Relaxed structures from a DFT study of these cases:
- tricarbonyl(2,3-dimethylbutadiene)ruthenium adsorbed on bare amorphous Al2O3
- the reaction Ru(dmbd)(CO)3 → RuC9H10O3* (in which its C bonds to the surface's O; Ru(dmbd)(CO)3 = tricarbonyl(2,3-dimethylbutadiene)ruthenium) on bare amorphous Al2O3
- the reaction Ru(dmbd)(CO)3 → Ru(dmbd)(CO)2* + CO (Ru(dmbd)(CO)3 = tricarbonyl(2,3-dimethylbutadiene)ruthenium) on bare amorphous Al2O3

They can include metastable forms and reference structures, such as a clean host or a free molecule. Learned potentials proposed many of the starting structures, and made any amorphous part.

A slab (Al36C9H16O60Ru), relaxed in r2SCAN+rVV10 with the first 52 atoms held:
122
Lattice="10.3634 0 0 -0.0736 10.699 0 0 0 32.5" pbc="T T F"
H 0.559 4.656 6
H 9.607 0.713 6.198
H 5.632 10.403 6.731
O 0.467 5.129 6.828
O 9.748 10.666 6.761
H 9.216 6.821 7.071
O 5.081 10.394 7.52
H 5.85 3.325 7.611
H 1.074 0.032 7.696
O 8.667 6.339 7.703
O 9.895 2.857 7.856
O 7.309 9.059 7.923
O 7.394 1.112 8.008
O 5.21 2.731 8.013
O 2.407 3.369 8.13
Al 9.449 4.684 8.081
Al 1.776 5.05 8.104
O 2.843 6.349 8.106
Al 8.641 10.293 8.097
O 1.708 0.529 8.281
Al 1.059 2.227 8.485
Al 5.694 1.061 8.626
O 7.882 4.029 8.639
O 9.609 8.793 8.656
Al 8.473 2.212 8.85
Al 5.698 9.097 8.78
Al 8.071 7.672 8.858
O 3.776 9.044 9.201
Al 3.864 3.176 9.336
O 0.419 4.942 9.326
O 9.387 0.712 9.424
Al 3.141 7.388 9.432
O 4.031 1.361 9.509
O 6.329 7.542 9.528
Al 2.936 10.63 9.5
O 5.972 10.427 9.972
Al 6.879 4.149 10.114
O 0.801 2.328 10.245
O 5.134 4.168 10.174
Al 10.305 8.272 10.16
O 1.593 7.613 10.329
O 9.011 7.104 10.36
O 7.605 2.534 10.503
O 2.728 4.054 10.619
Al 0.226 0.58 10.739
O 4.096 6.629 10.674
Al 0.954 4.024 10.782
O 1.936 10.629 10.955
O 7.274 5.504 11.122
Al 5.875 6.843 11.183
O 9.971 9.604 11.252
Al 4.009 4.947 11.604
Al 5.879 10.109 11.683
Al 8.942 6.035 11.776
Al 8.092 1.83 11.996
O 10.144 4.622 11.991
Al 1.83 7.179 12.058
O 9.773 1.356 12.18
O 6.288 8.394 12.151
O 7.238 0.374 12.476
O 0.106 7.348 12.499
O 2.463 5.627 12.61
O 5.211 5.945 12.647
O 4.385 10.521 12.567
O 4.581 3.475 12.695
Al 2.512 10.342 12.691
Al 10.081 9.02 12.925
O 2.533 8.506 12.971
O 2.337 1.472 13.218
O 7.578 2.796 13.417
Al 0.586 1.366 13.53
O 8.519 5.831 13.494
O 0.763 10.302 13.567
Al 3.502 2.611 13.799
Al 6.91 8.343 13.829
O 8.538 9.068 13.775
Al 5.923 3.269 13.86
Al 9.888 4.654 13.875
Al 7.787 10.636 14.137
O -0.003 2.89 14.164
Al 4.84 0.028 14.349
Al 2.398 5.377 14.372
Al 5.14 6.053 14.369
O 4.991 1.798 14.518
O 6.278 9.864 14.601
O 2.954 3.846 14.836
O 0.721 5.582 14.785
Al 2.694 8.347 14.798
Al 8.734 2.644 14.864
O 6.085 4.648 14.936
O 3.542 6.679 14.902
O 6.455 7.084 14.87
O 3.441 9.892 15.016
O 8.688 0.978 15.175
Al 7.754 5.761 15.155
O 8.71 4.246 15.423
O 1.228 8.09 15.651
Al 0.111 6.838 15.907
H 1.859 2.424 16.122
O 8.803 6.811 16.098
H 0.391 1.367 16.469
C 1.303 1.828 16.836
H 3.387 3.299 16.991
O 0.755 5.885 17.539
H 1.945 9.703 17.662
C 1.959 1.106 17.886
C 0.896 4.785 17.929
H 0.354 10.32 18.033
C 3.364 3.087 18.054
C 1.411 10.44 18.27
C 3.037 1.776 18.535
Ru 1.226 3.098 18.645
H 4.077 3.651 18.646
C 9.79 2.532 19.001
O 8.706 2.196 19.146
H 4.564 0.518 19.308
H 1.569 10.207 19.322
C 3.777 1.175 19.691
H 3.139 0.582 20.344
H 4.26 1.951 20.284
C 1.571 3.583 20.469
O 1.798 3.873 21.552

A slab (Al36C9H16O60Ru), relaxed in r2SCAN+rVV10 with the first 52 atoms held:
122
Lattice="10.3634 0 0 -0.0736 10.699 0 0 0 32.5" pbc="T T F"
H 0.559 4.656 6
H 9.607 0.713 6.198
H 5.632 10.403 6.731
O 0.467 5.129 6.828
O 9.748 10.666 6.761
H 9.216 6.821 7.071
O 5.081 10.394 7.52
H 5.85 3.325 7.611
H 1.074 0.032 7.696
O 8.667 6.339 7.703
O 9.895 2.857 7.856
O 7.309 9.059 7.923
O 7.394 1.112 8.008
O 5.21 2.731 8.013
O 2.407 3.369 8.13
Al 9.449 4.684 8.081
Al 1.776 5.05 8.104
O 2.843 6.349 8.106
Al 8.641 10.293 8.097
O 1.708 0.529 8.281
Al 1.059 2.227 8.485
Al 5.694 1.061 8.626
O 7.882 4.029 8.639
O 9.609 8.793 8.656
Al 8.473 2.212 8.85
Al 5.698 9.097 8.78
Al 8.071 7.672 8.858
O 3.776 9.044 9.201
Al 3.864 3.176 9.336
O 0.419 4.942 9.326
O 9.387 0.712 9.424
Al 3.141 7.388 9.432
O 4.031 1.361 9.509
O 6.329 7.542 9.528
Al 2.936 10.63 9.5
O 5.972 10.427 9.972
Al 6.879 4.149 10.114
O 0.801 2.328 10.245
O 5.134 4.168 10.174
Al 10.305 8.272 10.16
O 1.593 7.613 10.329
O 9.011 7.104 10.36
O 7.605 2.534 10.503
O 2.728 4.054 10.619
Al 0.226 0.58 10.739
O 4.096 6.629 10.674
Al 0.954 4.024 10.782
O 1.936 10.629 10.955
O 7.274 5.504 11.122
Al 5.875 6.843 11.183
O 9.971 9.604 11.252
Al 4.009 4.947 11.604
Al 5.879 10.109 11.683
Al 8.942 6.035 11.776
Al 8.092 1.829 11.996
O 10.145 4.623 11.992
Al 1.83 7.179 12.058
O 9.773 1.356 12.18
O 6.288 8.394 12.151
O 7.238 0.374 12.476
O 0.106 7.349 12.499
O 2.463 5.628 12.61
O 5.211 5.945 12.647
O 4.385 10.521 12.567
O 4.582 3.475 12.695
Al 2.512 10.342 12.69
Al 10.081 9.02 12.925
O 2.534 8.506 12.971
O 2.337 1.472 13.218
O 7.578 2.796 13.416
Al 0.585 1.366 13.53
O 8.519 5.832 13.494
O 0.763 10.302 13.567
Al 3.502 2.611 13.798
Al 6.909 8.343 13.829
O 8.538 9.068 13.775
Al 5.923 3.269 13.859
Al 9.889 4.655 13.876
Al 7.787 10.636 14.137
O -0.003 2.891 14.163
Al 4.84 0.028 14.349
Al 2.398 5.378 14.372
Al 5.141 6.054 14.37
O 4.991 1.798 14.518
O 6.278 9.864 14.601
O 2.954 3.846 14.834
O 0.722 5.581 14.787
Al 2.695 8.348 14.799
Al 8.733 2.645 14.863
O 6.085 4.648 14.936
O 3.542 6.679 14.902
O 6.455 7.084 14.87
O 3.441 9.893 15.018
O 8.688 0.978 15.174
Al 7.754 5.761 15.155
O 8.711 4.246 15.422
O 1.228 8.09 15.651
Al 0.111 6.838 15.908
H 1.839 2.442 16.129
O 8.803 6.811 16.099
H 0.371 1.393 16.494
C 1.29 1.849 16.85
H 3.383 3.307 16.983
O 0.757 5.889 17.54
H 1.92 9.72 17.642
C 1.957 1.12 17.889
C 0.902 4.794 17.942
C 3.37 3.094 18.046
H 0.344 10.344 18.064
C 1.409 10.454 18.273
C 3.045 1.783 18.527
H 4.092 3.654 18.63
Ru 1.241 3.111 18.663
C 9.812 2.537 19.044
O 8.734 2.185 19.199
H 4.569 0.508 19.279
H 1.595 10.209 19.317
C 3.797 1.176 19.673
H 3.163 0.593 20.339
H 4.3 1.948 20.254
C 1.62 3.596 20.482
O 1.868 3.885 21.561

A slab (Al36C9H16O60Ru), relaxed in r2SCAN+rVV10 with the first 52 atoms held:
122
Lattice="10.3634 0 0 -0.0736 10.699 0 0 0 32.5" pbc="T T F"
H 0.559 4.656 6
H 9.607 0.713 6.198
H 5.632 10.403 6.731
O 0.467 5.129 6.828
O 9.748 10.666 6.761
H 9.216 6.821 7.071
O 5.081 10.394 7.52
H 5.85 3.325 7.611
H 1.074 0.032 7.696
O 8.667 6.339 7.703
O 9.895 2.857 7.856
O 7.309 9.059 7.923
O 7.394 1.112 8.008
O 5.21 2.731 8.013
O 2.407 3.369 8.13
Al 9.449 4.684 8.081
Al 1.776 5.05 8.104
O 2.843 6.349 8.106
Al 8.641 10.293 8.097
O 1.708 0.529 8.281
Al 1.059 2.227 8.485
Al 5.694 1.061 8.626
O 7.882 4.029 8.639
O 9.609 8.793 8.656
Al 8.473 2.212 8.85
Al 5.698 9.097 8.78
Al 8.071 7.672 8.858
O 3.776 9.044 9.201
Al 3.864 3.176 9.336
O 0.419 4.942 9.326
O 9.387 0.712 9.424
Al 3.141 7.388 9.432
O 4.031 1.361 9.509
O 6.329 7.542 9.528
Al 2.936 10.63 9.5
O 5.972 10.427 9.972
Al 6.879 4.149 10.114
O 0.801 2.328 10.245
O 5.134 4.168 10.174
Al 10.305 8.272 10.16
O 1.593 7.613 10.329
O 9.011 7.104 10.36
O 7.605 2.534 10.503
O 2.728 4.054 10.619
Al 0.226 0.58 10.739
O 4.096 6.629 10.674
Al 0.954 4.024 10.782
O 1.936 10.629 10.955
O 7.274 5.504 11.122
Al 5.875 6.843 11.183
O 9.971 9.604 11.252
Al 4.009 4.947 11.604
Al 5.864 10.119 11.678
Al 8.95 6.047 11.761
Al 8.111 1.831 12.002
O 10.119 4.622 11.987
Al 1.881 7.187 12.051
O 9.788 1.364 12.171
O 6.254 8.398 12.154
O 7.287 0.33 12.41
O 0.153 7.322 12.474
O 2.464 5.618 12.618
O 5.208 5.943 12.648
O 4.391 10.547 12.589
O 4.538 3.446 12.71
Al 2.488 10.37 12.693
Al 10.106 8.972 12.901
O 2.59 8.512 12.965
O 2.261 1.432 13.328
O 7.546 2.682 13.503
O 8.541 5.969 13.483
O 0.783 10.223 13.547
Al 0.435 1.274 13.676
Al 3.436 2.593 13.847
Al 6.896 8.35 13.812
O 8.56 8.978 13.761
Al 5.879 3.199 13.864
Al 9.915 4.654 13.854
Al 7.902 10.607 14.026
O 0.041 2.933 14.197
Al 4.875 0.025 14.37
Al 2.395 5.365 14.381
Al 5.092 6.058 14.367
O 4.953 1.788 14.556
O 6.374 9.923 14.594
O 9.134 0.891 14.808
O 0.72 5.615 14.812
Al 2.717 8.365 14.792
O 2.982 3.869 14.877
O 6.073 4.638 14.875
O 3.517 6.687 14.903
O 6.453 7.076 14.859
Al 8.774 2.615 14.96
Al 7.632 5.659 14.992
O 3.547 9.834 15.082
O 8.742 4.317 15.237
O 1.216 8.158 15.619
Al 0.226 6.854 15.951
O 8.736 6.641 16.243
O 7.838 2.438 16.726
C 9.047 6.016 17.439
C 7.762 3.382 17.458
O 5.17 6.218 17.633
O 10.3 6.196 17.646
C 6.173 5.739 17.931
Ru 7.749 4.866 18.536
H 0.048 4.396 19.527
C 9.393 4.273 19.877
H 0.074 6.718 20.068
H 9.166 3.29 20.272
H 5.657 4.077 20.404
C 6.739 4.103 20.364
C 8.769 5.437 20.442
H 7.218 3.166 20.618
H 8.986 7.594 20.573
C 7.369 5.347 20.694
C 9.561 6.68 20.713
H 6.912 7.464 20.849
H 5.514 6.386 20.937
C 6.562 6.5 21.214
H 9.912 6.661 21.75
H 6.612 6.519 22.307

A slab (Al36C9H16O60Ru), relaxed in r2SCAN+rVV10 with the first 52 atoms held:
122
Lattice="10.3634 0 0 -0.0736 10.699 0 0 0 32.5" pbc="T T F"
H 0.559 4.656 6
H 9.607 0.713 6.198
H 5.632 10.403 6.731
O 0.467 5.129 6.828
O 9.748 10.666 6.761
H 9.216 6.821 7.071
O 5.081 10.394 7.52
H 5.85 3.325 7.611
H 1.074 0.032 7.696
O 8.667 6.339 7.703
O 9.895 2.857 7.856
O 7.309 9.059 7.923
O 7.394 1.112 8.008
O 5.21 2.731 8.013
O 2.407 3.369 8.13
Al 9.449 4.684 8.081
Al 1.776 5.05 8.104
O 2.843 6.349 8.106
Al 8.641 10.293 8.097
O 1.708 0.529 8.281
Al 1.059 2.227 8.485
Al 5.694 1.061 8.626
O 7.882 4.029 8.639
O 9.609 8.793 8.656
Al 8.473 2.212 8.85
Al 5.698 9.097 8.78
Al 8.071 7.672 8.858
O 3.776 9.044 9.201
Al 3.864 3.176 9.336
O 0.419 4.942 9.326
O 9.387 0.712 9.424
Al 3.141 7.388 9.432
O 4.031 1.361 9.509
O 6.329 7.542 9.528
Al 2.936 10.63 9.5
O 5.972 10.427 9.972
Al 6.879 4.149 10.114
O 0.801 2.328 10.245
O 5.134 4.168 10.174
Al 10.305 8.272 10.16
O 1.593 7.613 10.329
O 9.011 7.104 10.36
O 7.605 2.534 10.503
O 2.728 4.054 10.619
Al 0.226 0.58 10.739
O 4.096 6.629 10.674
Al 0.954 4.024 10.782
O 1.936 10.629 10.955
O 7.274 5.504 11.122
Al 5.875 6.843 11.183
O 9.971 9.604 11.252
Al 4.009 4.947 11.604
Al 5.87 10.117 11.676
Al 8.947 6.043 11.771
Al 8.112 1.826 11.989
O 10.133 4.633 11.988
Al 1.867 7.181 12.053
O 9.786 1.36 12.177
O 6.262 8.4 12.153
O 7.278 0.345 12.427
O 0.137 7.322 12.484
O 2.462 5.617 12.619
O 5.211 5.935 12.642
O 4.398 10.553 12.572
O 4.541 3.447 12.694
Al 2.5 10.363 12.703
Al 10.109 8.981 12.908
O 2.575 8.511 12.958
O 2.279 1.446 13.311
O 7.563 2.734 13.457
O 8.539 5.898 13.507
Al 0.476 1.3 13.646
O 0.775 10.247 13.554
Al 3.455 2.6 13.842
Al 5.891 3.229 13.831
Al 6.9 8.355 13.815
O 8.559 8.998 13.76
Al 9.919 4.688 13.871
Al 7.889 10.612 14.046
O 0.046 2.953 14.156
Al 4.88 0.038 14.351
Al 2.406 5.367 14.385
Al 5.107 6.058 14.36
O 4.986 1.801 14.538
O 6.362 9.919 14.599
O 0.736 5.607 14.832
O 6.461 7.072 14.835
Al 2.732 8.365 14.79
O 9.06 0.932 14.868
Al 8.79 2.65 14.86
O 2.995 3.867 14.876
O 6.075 4.635 14.878
O 3.531 6.688 14.887
O 3.51 9.878 15.02
Al 7.643 5.666 15.074
O 8.729 4.284 15.348
O 1.24 8.154 15.612
Al 0.247 6.857 15.975
O 8.772 6.767 16.137
H 7.189 2.523 16.601
H 5.256 3.345 16.951
H 8.91 2.462 17.21
C 8.955 6.206 17.422
C 7.849 2.391 17.474
O 5.125 7.203 17.48
O 10.224 6.233 17.646
H 7.687 1.369 17.832
C 6.071 6.624 17.802
C 5.032 3.369 18.016
H 4.201 4.058 18.164
H 4.685 2.374 18.314
C 7.542 3.385 18.557
Ru 7.459 5.608 18.602
C 6.202 3.77 18.866
H 9.601 3.757 19.079
C 8.579 3.909 19.412
C 7.978 6.845 19.942
C 6.024 4.605 20.005
H 5.035 5.023 20.155
H 8.46 3.857 20.488
O 8.277 7.556 20.79
H 6.583 4.423 20.913

A slab (Al36C9H16O60Ru), relaxed in r2SCAN+rVV10 with the first 52 atoms held:
122
Lattice="10.3634 0 0 -0.0736 10.699 0 0 0 32.5" pbc="T T F"
H 0.559 4.656 6
H 9.607 0.713 6.198
H 5.632 10.403 6.731
O 0.467 5.129 6.828
O 9.748 10.666 6.761
H 9.216 6.821 7.071
O 5.081 10.394 7.52
H 5.85 3.325 7.611
H 1.074 0.032 7.696
O 8.667 6.339 7.703
O 9.895 2.857 7.856
O 7.309 9.059 7.923
O 7.394 1.112 8.008
O 5.21 2.731 8.013
O 2.407 3.369 8.13
Al 9.449 4.684 8.081
Al 1.776 5.05 8.104
O 2.843 6.349 8.106
Al 8.641 10.293 8.097
O 1.708 0.529 8.281
Al 1.059 2.227 8.485
Al 5.694 1.061 8.626
O 7.882 4.029 8.639
O 9.609 8.793 8.656
Al 8.473 2.212 8.85
Al 5.698 9.097 8.78
Al 8.071 7.672 8.858
O 3.776 9.044 9.201
Al 3.864 3.176 9.336
O 0.419 4.942 9.326
O 9.387 0.712 9.424
Al 3.141 7.388 9.432
O 4.031 1.361 9.509
O 6.329 7.542 9.528
Al 2.936 10.63 9.5
O 5.972 10.427 9.972
Al 6.879 4.149 10.114
O 0.801 2.328 10.245
O 5.134 4.168 10.174
Al 10.305 8.272 10.16
O 1.593 7.613 10.329
O 9.011 7.104 10.36
O 7.605 2.534 10.503
O 2.728 4.054 10.619
Al 0.226 0.58 10.739
O 4.096 6.629 10.674
Al 0.954 4.024 10.782
O 1.936 10.629 10.955
O 7.274 5.504 11.122
Al 5.875 6.843 11.183
O 9.971 9.604 11.252
Al 4.009 4.947 11.604
Al 5.898 10.107 11.674
Al 8.941 6.047 11.799
Al 8.108 1.829 11.991
O 10.151 4.639 12.014
Al 1.836 7.174 12.049
O 6.302 8.391 12.141
O 9.786 1.368 12.181
O 7.262 0.366 12.469
O 0.115 7.341 12.499
O 4.407 10.533 12.539
O 2.463 5.625 12.617
O 5.207 5.951 12.641
O 4.564 3.469 12.682
Al 2.53 10.358 12.687
O 2.555 8.513 12.929
Al 10.107 9.014 12.931
O 2.348 1.481 13.223
O 7.593 2.8 13.407
Al 0.596 1.373 13.534
O 8.516 5.866 13.542
O 0.779 10.309 13.553
Al 3.502 2.617 13.826
Al 5.922 3.245 13.811
Al 6.931 8.33 13.808
O 8.56 9.048 13.785
Al 9.907 4.699 13.915
Al 7.816 10.625 14.125
O 0.034 2.909 14.175
Al 4.874 0.036 14.314
Al 2.419 5.364 14.373
Al 5.127 6.064 14.356
O 5.015 1.797 14.497
O 6.301 9.855 14.586
Al 2.722 8.378 14.741
Al 8.766 2.645 14.845
O 2.988 3.855 14.867
O 6.056 4.627 14.875
O 0.761 5.586 14.862
O 3.543 6.699 14.892
O 6.466 7.079 14.857
O 3.453 9.923 14.951
O 8.737 0.976 15.134
Al 7.612 5.644 15.178
O 8.737 4.255 15.403
O 1.246 8.166 15.573
Al 0.421 6.797 16.127
O 8.984 6.854 16.091
O 7.414 5.825 17.143
C 8.543 6.339 17.278
H 2.226 6.814 17.275
H 1.978 5.038 17.368
C 1.641 6.005 17.74
H 0.967 8.511 18.013
O 9.512 3.151 18.65
C 9.669 4.285 18.697
Ru 9.961 6.162 18.728
C 0.501 8.182 18.938
C 1.724 6.097 19.22
H 10.299 8.969 19.425
H 2.361 4.071 19.487
C 1.201 7.271 19.809
C 2.481 5.042 19.967
H 3.551 5.276 19.961
C 8.636 6.431 20.02
O 7.833 6.623 20.817
H 2.164 4.955 21.005
C 1.23 7.508 21.29
H 2.159 8.02 21.557
H 0.405 8.155 21.588
H 1.176 6.589 21.872

A slab (Al36C8H16O59Ru), relaxed in r2SCAN+rVV10 with the first 52 atoms held:
120
Lattice="10.3634 0 0 -0.0736 10.699 0 0 0 32.5" pbc="T T F"
H 0.559 4.656 6
H 9.607 0.713 6.198
H 5.632 10.403 6.731
O 0.467 5.129 6.828
O 9.748 10.666 6.761
H 9.216 6.821 7.071
O 5.081 10.394 7.52
H 5.85 3.325 7.611
H 1.074 0.032 7.696
O 8.667 6.339 7.703
O 9.895 2.857 7.856
O 7.309 9.059 7.923
O 7.394 1.112 8.008
O 5.21 2.731 8.013
O 2.407 3.369 8.13
Al 9.449 4.684 8.081
Al 1.776 5.05 8.104
O 2.843 6.349 8.106
Al 8.641 10.293 8.097
O 1.708 0.529 8.281
Al 1.059 2.227 8.485
Al 5.694 1.061 8.626
O 7.882 4.029 8.639
O 9.609 8.793 8.656
Al 8.473 2.212 8.85
Al 5.698 9.097 8.78
Al 8.071 7.672 8.858
O 3.776 9.044 9.201
Al 3.864 3.176 9.336
O 0.419 4.942 9.326
O 9.387 0.712 9.424
Al 3.141 7.388 9.432
O 4.031 1.361 9.509
O 6.329 7.542 9.528
Al 2.936 10.63 9.5
O 5.972 10.427 9.972
Al 6.879 4.149 10.114
O 0.801 2.328 10.245
O 5.134 4.168 10.174
Al 10.305 8.272 10.16
O 1.593 7.613 10.329
O 9.011 7.104 10.36
O 7.605 2.534 10.503
O 2.728 4.054 10.619
Al 0.226 0.58 10.739
O 4.096 6.629 10.674
Al 0.954 4.024 10.782
O 1.936 10.629 10.955
O 7.274 5.504 11.122
Al 5.875 6.843 11.183
O 9.971 9.604 11.252
Al 4.009 4.947 11.604
Al 5.891 10.109 11.678
Al 8.949 6.037 11.776
Al 8.099 1.828 11.995
O 10.142 4.615 12.002
Al 1.838 7.176 12.051
O 6.293 8.393 12.146
O 9.781 1.372 12.178
O 7.259 0.362 12.471
O 0.112 7.342 12.495
O 4.403 10.541 12.548
O 2.456 5.627 12.626
O 5.207 5.95 12.648
O 4.577 3.478 12.697
Al 2.529 10.36 12.687
O 2.555 8.519 12.922
Al 10.101 9.018 12.93
O 2.347 1.491 13.218
O 7.584 2.79 13.417
Al 0.597 1.376 13.523
O 8.527 5.848 13.501
O 0.774 10.317 13.545
Al 3.498 2.631 13.828
Al 5.923 3.26 13.846
Al 6.907 8.335 13.821
O 8.549 9.044 13.784
Al 9.888 4.643 13.888
Al 7.8 10.62 14.131
O 0.007 2.883 14.195
Al 4.854 0.041 14.327
Al 2.383 5.384 14.398
Al 5.106 6.058 14.367
O 5.002 1.804 14.516
O 6.282 9.858 14.592
Al 2.692 8.374 14.741
O 0.702 5.582 14.823
Al 8.739 2.622 14.875
O 2.972 3.872 14.856
O 6.078 4.651 14.915
O 3.52 6.711 14.898
O 6.441 7.077 14.862
O 3.429 9.92 14.955
Al 7.689 5.703 15.108
O 8.696 0.958 15.173
O 8.688 4.236 15.403
O 1.149 8.171 15.461
Al 0.089 6.913 15.833
O 8.746 6.781 16.084
C 0.984 6.121 18.018
H 0.065 9.218 18.036
O 2.117 5.894 18.111
H 8.622 8.978 18.127
Ru 9.502 6.444 18.161
C 9.201 4.572 18.292
O 9.032 3.446 18.442
C 9.604 8.641 18.438
H 7.222 7.751 18.763
C 7.674 6.9 19.26
H 6.977 6.111 19.518
C 9.806 7.998 19.69
H 1.481 8.627 19.813
C 8.803 7.067 20.126
C 0.709 8.216 20.462
H 1.091 7.306 20.921
H 8.337 5.373 21.34
H 0.525 8.944 21.258
C 8.925 6.288 21.399
H 9.954 6.021 21.636
H 8.532 6.879 22.233

A slab (Al36C8H16O59Ru), relaxed in r2SCAN+rVV10 with the first 52 atoms held:
120
Lattice="10.3634 0 0 -0.0736 10.699 0 0 0 32.5" pbc="T T F"
H 0.559 4.656 6
H 9.607 0.713 6.198
H 5.632 10.403 6.731
O 0.467 5.129 6.828
O 9.748 10.666 6.761
H 9.216 6.821 7.071
O 5.081 10.394 7.52
H 5.85 3.325 7.611
H 1.074 0.032 7.696
O 8.667 6.339 7.703
O 9.895 2.857 7.856
O 7.309 9.059 7.923
O 7.394 1.112 8.008
O 5.21 2.731 8.013
O 2.407 3.369 8.13
Al 9.449 4.684 8.081
Al 1.776 5.05 8.104
O 2.843 6.349 8.106
Al 8.641 10.293 8.097
O 1.708 0.529 8.281
Al 1.059 2.227 8.485
Al 5.694 1.061 8.626
O 7.882 4.029 8.639
O 9.609 8.793 8.656
Al 8.473 2.212 8.85
Al 5.698 9.097 8.78
Al 8.071 7.672 8.858
O 3.776 9.044 9.201
Al 3.864 3.176 9.336
O 0.419 4.942 9.326
O 9.387 0.712 9.424
Al 3.141 7.388 9.432
O 4.031 1.361 9.509
O 6.329 7.542 9.528
Al 2.936 10.63 9.5
O 5.972 10.427 9.972
Al 6.879 4.149 10.114
O 0.801 2.328 10.245
O 5.134 4.168 10.174
Al 10.305 8.272 10.16
O 1.593 7.613 10.329
O 9.011 7.104 10.36
O 7.605 2.534 10.503
O 2.728 4.054 10.619
Al 0.226 0.58 10.739
O 4.096 6.629 10.674
Al 0.954 4.024 10.782
O 1.936 10.629 10.955
O 7.274 5.504 11.122
Al 5.875 6.843 11.183
O 9.971 9.604 11.252
Al 4.009 4.947 11.604
Al 5.89 10.109 11.678
Al 8.949 6.037 11.776
Al 8.099 1.828 11.995
O 10.143 4.616 12.003
Al 1.838 7.176 12.051
O 6.292 8.393 12.146
O 9.781 1.371 12.178
O 7.259 0.362 12.471
O 0.112 7.343 12.496
O 4.403 10.54 12.548
O 2.456 5.628 12.627
O 5.207 5.95 12.647
O 4.577 3.477 12.697
Al 2.528 10.359 12.687
O 2.555 8.519 12.924
Al 10.101 9.019 12.929
O 2.347 1.49 13.218
O 7.584 2.791 13.417
Al 0.597 1.375 13.524
O 8.527 5.847 13.5
O 0.774 10.316 13.546
Al 3.498 2.63 13.828
Al 5.923 3.259 13.845
Al 6.907 8.336 13.821
O 8.548 9.045 13.784
Al 9.889 4.645 13.889
Al 7.801 10.621 14.131
O 0.007 2.883 14.194
Al 4.854 0.041 14.328
Al 2.384 5.383 14.399
Al 5.107 6.057 14.367
O 5.003 1.804 14.515
O 6.283 9.858 14.592
Al 2.695 8.373 14.743
O 0.703 5.583 14.825
Al 8.739 2.623 14.874
O 2.971 3.87 14.856
O 6.079 4.651 14.914
O 3.522 6.709 14.899
O 6.441 7.077 14.861
O 3.432 9.918 14.959
Al 7.69 5.704 15.106
O 8.696 0.959 15.172
O 8.689 4.237 15.403
O 1.157 8.167 15.471
Al 0.091 6.913 15.838
O 8.746 6.785 16.078
C 0.952 6.062 18.032
H 0.172 9.186 18.016
O 2.076 5.797 18.127
H 8.719 9.032 18.072
Ru 9.483 6.458 18.158
C 9.115 4.6 18.316
C 9.677 8.65 18.405
O 8.907 3.481 18.475
H 7.254 7.874 18.683
C 7.651 7.014 19.212
H 6.912 6.262 19.464
C 9.823 8.017 19.672
H 1.53 8.528 19.83
C 8.766 7.144 20.1
C 0.715 8.192 20.471
H 1.028 7.282 20.98
H 0.553 8.964 21.23
H 8.169 5.512 21.342
C 8.824 6.381 21.388
H 9.829 6.042 21.636
H 8.472 7.016 22.208
